r²SCAN run on As3BN4 [P-43m] (remark: without LO-TO splitting) finished: top zone-centre optical mode = 760 cm-1
PET-OMAD-S (machine-learned potential) run on Cd4SSeTe2 [P3m1] (remark: without LO-TO splitting) finished: top zone-centre optical mode = 267 cm-1
GGA-PBEsol run on NiTi2Si2 [P4/mbm] (remark: without LO-TO splitting) finished: top zone-centre optical mode = 479 cm-1
r²SCAN run on Zn2PAt [I-42d] (remark: without LO-TO splitting) finished: top zone-centre optical mode = 404 cm-1
PET-MAD-S 1.6 (machine-learned potential) run on CaAuMgSi2 [I-4m2] (remark: without LO-TO splitting) finished: top zone-centre optical mode = 449 cm-1
rVV10 run on manganese disilicide [P4/mmm] (remark: without LO-TO splitting) finished: top zone-centre optical mode = 479 cm-1
SevenNet-l3i5 (machine-learned potential) run on Mo2VSiC4 [P3m1] (remark: doubtful: it relaxed to a cell whose proportions differ from the given one's by over 8%; without LO-TO splitting) finished: top zone-centre optical mode = 836 cm-1
GGA-PBEsol run on AlInZnZr [Pmmm] (remark: without LO-TO splitting) finished: top zone-centre optical mode = 302 cm-1